Ho5Ni2Bi (space group I4/mcm, tetragonal) | r2SCAN | shear modulus of elasticity 23 GPa | E 61 GPa